An H atom (neighbours Zn at 1.68 Å (which has 3 O), In at 2.13 Å (5 O); nearest O at 2.69 and 3.08 Å) at an O vacancy holding one H (charge 0; as H on metal; the missing O was bonded to 2 In and 1 Zn; nearest metals In at 2.1 Å, Zn at 2.2 Å, In at 2.4 Å, Ga at 3.1 Å and Ga at 3.8 Å) in low-density amorphous InGaZnO4 (4.75 g/cm³) was studied in HSE06 on r2SCAN geometries (remark: a learned potential made the glass; it may ionize in a larger cell; this form is never the stable one in HSE06), where its s contribution to the local spin moment in the PAW sphere equals 0.012 electrons.
Within r2SCAN, a Zn atom (neighbours O at 2.01, 2.02 and 2.26 Å; H at 1.66 Å; nearest metal Ga at 2.85 Å; 1.66 Å from the defect) at an O vacancy holding one H (charge 0; as H on metal; the missing O was bonded to 2 Ga and 2 Zn; nearest metals Zn at 1.9 Å, Ga at 2.0 Å, Zn at 2.4 Å, Ga at 2.4 Å and Zn at 3.4 Å) in a-Ga-Zn-O (cation ratio Ga:Zn = 2:1) (remark: a learned potential made the glass; it may ionize in a larger cell; this form is never the stable one in HSE06) is found to have a s contribution to the local spin moment in the PAW sphere of 0.007 electrons, a p-projected spin density integrated over the atomic PAW sphere of 0.017 electrons and a l = 2 spin population in the atom's PAW augmentation sphere of 0.015 electrons.